Formula & Symmetry & System & Functional & Remark & Result \\
\hline
m-hafnium(IV) oxide & - & nearest-neighbor S_O–F_O pair, most favourable atomic arrangement for each defect charge & DD-r2SCAN & the pair may not be bound; not checked against measurements & transition level above valence band (+3/+1) 2.20 eV; pressure coefficient of the transition level's height above the valence band (+3/+1) -15 meV/GPa; pressure coefficient of the transition level's depth below the conduction band (+3/+1) 23 meV/GPa \\
monoclinic gallium sesquioxide & - & nearest-neighbor S_O–Mg_Ga pair, most favourable atomic arrangement for each defect charge & hybrid DFT (HSE06) & not checked against measurements & transition level above valence band (+3/+1) 1.72 eV; pressure coefficient of the transition level's height above the valence band (+3/+1) -16 meV/GPa; pressure coefficient of the transition level's depth below the conduction band (+3/+1) 63 meV/GPa \\
4H-carborundum & - & nearest-neighbor F_i–Mg_Si pair, most favourable atomic arrangement for each defect charge & HSEsol & not checked against measurements & transition level above valence band (0/-1) 1.13 eV; pressure coefficient of the transition level's height above the valence band (0/-1) 4 meV/GPa; pressure coefficient of the transition level's depth below the conduction band (0/-1) -2 meV/GPa \\
ordered Ga0.875Al0.125As & F-43m & Ag_Al, alloy with an ordered atomic arrangement & r2SCAN with HSE06 band edges + a polaron self-interaction correction & spin-orbit coupling matters here, and is left out; less sure for a partly filled d or f shell; may be too deep & transition level above valence band (-1/-2) 0.93 eV; transition level below conduction band (-1/-2) 0.56 eV \\
diamond cubic elemental silicon & - & nearest-neighbor Cr_i–B_Si pair, M_tot = 4 μ_B at q = +1, M_tot = 5 μ_B at q = 0 & hybrid DFT (HSE06) & - & transition level above valence band (+1/0) 0.09 eV; transition level below conduction band (+1/0) 1.05 eV \\
H-adatom-decorated Ru_W in isolated 1L 2H-WSe2 & - & - & r2SCAN+rVV10 & the same atoms are lower as another defect; such values missed their lab check & transition level above valence band (+1/0) 0.62 eV; transition level below conduction band (+1/0) 1.08 eV; transition level relative to the vacuum level (+1/0) -4.73 eV; transition level above valence band (0/-1) 1.40 eV; transition level below conduction band (0/-1) 0.30 eV; transition level relative to the vacuum level (0/-1) -3.94 eV \\
wurtzite aluminium nitride & P6_3mc & nearest-neighbor V_N–V_Al pair, spin magnetic moments of 1 and 0 μB in charge states +3 and +2, respectively, metastable in charge state +2 & DFT (r2SCAN) & the spin is unsure; may be a broken-symmetry spin state; one charge would lose its carrier to a band; this method missed its lab check & transition level above valence band (+3/+2) -0.19 eV; transition level below conduction band (+3/+2) 5.10 eV \\
HfZrO4 & Pc & Y on Hf's site next to a vacancy of O, an ordered alloy, in its lowest form at each charge & DD-r2SCAN & its two charges lie on unlike sites or axes; not checked against measurements & transition level above valence band (0/-1) 4.77 eV; pressure coefficient of the transition level's height above the valence band (0/-1) 4 meV/GPa; pressure coefficient of the transition level's depth below the conduction band (0/-1) 9 meV/GPa \\